- dolomite-type SrSn(BO<sub>3</sub>)<sub>2</sub>: DD-r2SCANH with spin-orbit coupling calculated band gap 7.74 eV
- orthorhombic lanthanum indium oxide, B<sub>i</sub> center: r2SCAN (remark: may include the filling of a band) binding energy of one added B atom -3.75 eV
- GaAl<sub>53</sub>N<sub>54</sub> (R3): r2SCAN volume 10.4 Å³ per atom
- Hf<sub>2</sub>FeSi<sub>2</sub> (C2/m): r2SCAN volume 15.7 Å³ per atom